First-principles data

[GGA-PBEsol] YMoO3 [Pnma], (001) surface, 10.4 Å film (remark: not the ground state; doubtful): electron work function = 3.66 eV
[rev-vdW-DF2] Ca4PdIn [C2/c], (001) surface plane, 5.6 Å film: electron work function = 2.53 eV
[r²SCAN] Ru2Co [P-6m2], (11-20) surface plane, 7.9 Å film: electron work function = 4.28 eV
[r2SCAN+SOC] IrPd2Te6 [P-31m], (10-10) surface plane, 18.5 Å film: electron work function = 4.77 eV
[r²SCAN] CaZnP [C2/m], (110) surface plane, 14.9 Å film: electron work function = 3.76 eV
[r²SCAN] CaCd2 [P6_3/mmc], (10-10) surface plane, 5.1 Å film: electron work function = 3.04 eV
[HSE] V9W [P2_1/m], (010) surface plane, 6.3 Å film: electron work function = 4.99 eV
[HSE03] Ta3Au2 [I4/mmm], (001) surface plane, 22.8 Å film: electron work function = 4.92 eV
[vdW-DF2] TiCoNi4Al4 [Cm], (010) surface, 4.1 Å film: electron work function = 4.49 eV
[GGA-PBEsol] IrCuZnGa, (100) film, about 10 Å thick, with Li for the outermost Cu: electron work function = 4.19 eV
[HISS] As3Se4 [R-3m], 2D slab, 2 layers: electron work function = 4.47 eV
[r2SCAN+D3(BJ)+SOC] ordered Hf0.2Ti0.8C [I4/m], (110) surface plane, 9.8 Å film: electron work function = 4.26 eV
[HSE] ZrTa2Nb3 [P4/mmm], (110) surface, 9.3 Å film: electron work function = 4.57 eV
[HSE] MgAu3Zn4 [C2/m], (010) surface plane, 7.3 Å film (remark: doubtful): electron work function = 3.94 eV
[optB86b-vdW] TiCu2 [P6/mmm], (10-10) surface plane, 10.9 Å film: electron work function = 4.90 eV
[r2SCAN+rVV10] Ti4Ir2Co [R-3m], (10-11) surface plane, 10.9 Å film (remark: doubtful): electron work function = 3.72 eV